Simulation summary

Pd5Ir2Zn in Imma, No. 74; PET-MAD-S 1.6 (machine-learned potential); Debye temperature (elastic) 299.7 K
MgAu2Pd3 in Cmmm, No. 65; PET-OMat-S (machine-learned potential); Debye temperature (elastic) 207.7 K
CaSr2O3 in P-3m1, No. 164; PBEsol; Debye temperature (elastic) 487.4 K
In5AsSb4 in Cm, No. 8; PBEsol; Debye temperature (elastic) 200.7 K
In2Sc2YN5 in I4/mmm, No. 139; PBEsol; Debye temperature (elastic) 615.8 K
Ca2WSeO8 in P2/c; PET-OMat-S (machine-learned potential); Debye temperature (elastic) 340.2 K
InZnHfSc in P4mm, No. 99; PBEsol; Debye temperature (elastic) 261.7 K
Bi2Au2AgK2Fr in C2/m, No. 12; r²SCAN; Debye temperature (elastic) 119.5 K
YBaNO in Pca21, No. 29; PBEsol; Debye temperature (elastic) 236.0 K
VPt5Ni6 in Immm; PBEsol; Debye temperature (elastic) 364.8 K
Hg2SnZnPb4Te8 in C2/m, No. 12; PET-MAD-S 1.6 (machine-learned potential); Debye temperature (elastic) 144.4 K
Ti5Nb4 in Fmmm; PET-MAD-S 1.6 (machine-learned potential) (remark: doubtful: it relaxed to a cell whose proportions differ from the given one's by over 8%); Debye temperature (elastic) 216.3 K
Ga3Pt5 in Pbam, No. 55; r²SCAN; Debye temperature (elastic) 237.7 K
Al2GaB2N5 in Imm2, No. 44; MACE-MPA-0 (machine-learned potential); Debye temperature (elastic) 900.2 K
Pb2Zr3O8 in C2/m; MACE-MPA-0 (machine-learned potential); Debye temperature (elastic) 274.3 K
Ga5P3Sb2 in Imm2, No. 44; PET-OMat-S (machine-learned potential); Debye temperature (elastic) 325.5 K
CoCu2Br4 in I-42m, No. 121; PBEsol; Debye temperature (elastic) 177.1 K
Zn2Cd3MgS6 in P31m, No. 157; PBEsol; Debye temperature (elastic) 265.3 K
Nb3Hf2C2N3 in C2/m, No. 12; PBEsol; Debye temperature (elastic) 598.9 K
Zn2Sn2PBi3 in C2, No. 5; PET-OMAD-S (machine-learned potential); Debye temperature (elastic) 167.8 K
Al3Ga2N5 in Imm2, No. 44; PET-OMat-S (machine-learned potential); Debye temperature (elastic) 767.7 K
Co2MgAl in I4/mmm; r²SCAN; Debye temperature (elastic) 617.4 K
ZnSc3S in Cmcm, No. 63; r²SCAN; Debye temperature (elastic) 427.4 K
SrZnO2 in Pna21; PBEsol; Debye temperature (elastic) 260.5 K
barium metaniobate (BaNb2O6) in C2/m, No. 12; PBEsol; Debye temperature (elastic) 379.8 K
GaRh2Ta in P4/mmm, No. 123; PBEsol; Debye temperature (elastic) 390.8 K
ScPt2Si in Cmcm; r²SCAN; Debye temperature (elastic) 338.8 K
Pb8Pd7 in P2/m, No. 10; PET-MAD-S 1.6 (machine-learned potential); Debye temperature (elastic) 166.7 K
Cu13Pt2 in P-1, No. 2; PBEsol; Debye temperature (elastic) 330.1 K
zirconium(IV) telluride (ZrTe2) in C2/m, No. 12; LDA; Debye temperature (elastic) 251.1 K
InAlBP3 in Imm2; SevenNet-l3i5+D3(BJ) (machine-learned potential) (remark: doubtful: it relaxed to a cell whose proportions differ from the given one's by over 8%); Debye temperature (elastic) 356.2 K
IrV9 in C2/m, No. 12; PBEsol; Debye temperature (elastic) 379.6 K